Computed values

monoclinic zirconia, hydrogen-hydrogen pair (Hᵢ–Hᵢ), charge -1, spin 1/2, about C1 symmetry, nucleus: Zr with 7 O at 2.04 to 2.31 Å, 4.01 Å from the atom with the most spin by PBEsol on HSE06 geometries (remark: hardly checked against measurements for such a metal; this charge is never the stable one; much of the isotropic part may be the PAW potential's error; the isotropic part is numerically unsure by about 3 MHz; the orbital term is left out, and may be large; the isotropic part lacks core polarization) -> isotropic hyperfine parameter a for zirconium-91 5.13 MHz
HZO (space group Pc), fluorine-vacancy pair (F_O–V_O), polar orthorhombic phase, Hf and Zr in alternate (001) planes, charge 0, spin 1/2, on the O site with 2 Hf and 1 Zr at a mean 2.11 Å and the O site with 2 Hf and 2 Zr at a mean 2.19 Å, about C1 symmetry, nucleus: Zr with 6 O at 2.07 to 2.25 Å, with the most spin by HSE06 (remark: hardly checked against measurements for such a metal; much of the isotropic part may be the PAW potential's error; the isotropic part is numerically unsure by about 3 MHz; the orbital term is left out, and may be large; the isotropic part lacks core polarization) -> isotropic hyperfine parameter a for zirconium-91 28.4 MHz